Within transition-state theory on HSE06-D3(BJ)//r²SCAN+rVV10 with a ωB97M-V cluster correction, the reaction O-Ti(C5H5)(NMe2)2* + H2O → O-Ti(C5H5)(NMe2)(OH)* + HNMe2 (co-reactant's ligand exchange; following O-H* + TiCp(NMe2)3 → O-Ti(C5H5)(NMe2)2* + HNMe2; the grafted Ti is bonded to one O of the surface) on α-cristobalite SiO2(101) surface with 4.9 single silanol groups/nm² (A_cell = 1.63 nm²) (remark: r2SCAN+rVV10 missed its lab check on barriers; a higher saddle may lie on the way; a lower path may exist) is found to have a log10 k for the surface reaction of the adsorbed reactant (k in s⁻¹, 300 °C) of 4.6 and a log10 k for the surface reaction of the adsorbed reactant (k in s⁻¹, 400 °C) of 5.8. The etch step (*Ge)(*Si)(*SiI)GeI → (*Ge)(*Si)GeI2 + *Si (I moving from its neighbour; once the site has reacted with 1 I2) on bare Si0.5Ge0.5(100), with buckled dimers (p(2×2)) (1.22 nm² cell) was studied in HSE06-D3(BJ)//r²SCAN+rVV10 (remark: not checked against measurements; one random arrangement of the alloy; other bonds change too; the product isn't quite the equation's), where its reaction energy equals 0.39 eV. The reaction Si-H + HBr → Si-Br + H2 of one molecule with one Si-H bond in amorphous H12Si108 (a-Si:H, 10 at.% H) (bond length 1.5 Å (site chosen for a low product energy), attacked Si bonded to 1 H and 3 Si, leaving H bonded to 1 Si) was studied in rev-vdW-DF2 on r²SCAN+rVV10 geometries (remark: barely checked against measurements; a learned potential made the glass; some cells of the glass have a lower form; probably about 0.2 eV too low, to judge by coupled cluster on molecules), where its reaction barrier measured from the free molecule and the empty glass equals 0.75 eV. the gas-phase reaction W(NH2)3Cl3 + NH3 → W(NH2)4Cl2 + HCl was studied in r²SCAN-D4//ωB97X-D3(BJ) (remark: the same calculation in ωB97M-V missed its lab check on transition metals' reaction enthalpies), where its enthalpy change of the reaction at 298 K equals 55.7 kJ mol⁻¹. An O atom (bonded to 2 In and 2 Zn; 3.33 Å from the defect) at an O vacancy holding one H (charge +1; as H on metal; the missing O was bonded to 4 In; nearest metals In at 2.1 Å, In at 2.1 Å, In at 2.5 Å, In at 2.9 Å and Zn at 3.7 Å) in amorphous oxide with a metal composition of In:Ga:Zn = 10:1:1 was studied in DFT-r2SCAN (remark: not checked against measurements; a learned potential made the glass; without the cell's charged background, about 0.2 eV higher per unit of positive charge; with the core hole its sign may differ), where its initial-state O 1s core-level shift (CLS) from the mean O binding energy in the defect-free film equals 0.03 eV and its initial-state O 1s core-level binding energy shift relative to the same atom in the defect-free structure equals 0.05 eV. Within DFT-r2SCAN, a Mg interstitial defect (Mg_i) in MoP (P-6m2) (remark: not checked against measurements) is found to have a Mg defect formation energy (reference: elemental bulk Mg) of 5.83 eV. Within HSE06 on r²SCAN geometries, BAs (space group F-43m) doped with 5.7×10²⁰ cm⁻³ S occupying 1.56% of the As sublattice (without spin-orbit coupling, periodic arrangement of neutral dopant atoms, undoped bulk r2SCAN cell dimensions) (remark: this method missed its lab check) is found to have a Fermi energy EF above the valence-band maximum (VBM) of 1.971 eV, an electron optical mass of 0.338 m_e and a plasma energy Ep without background dielectric screening of 1.52 eV. Within rev-vdW-DF2, the reaction SiH3CH3* → CH3* + SiH3* on Si-terminated PtSi(011) (axes b < a < c) precovered with 15.8 Si per nm² (slab cell with a surface area of 1.58 nm²) (remark: not checked against measurements; the surface itself rearranges; the layer rearranges into a lower form than its reference; the search may have missed a lower arrangement of the layer) is found to have a reaction energy with each species adsorbed separately of -1.29 eV.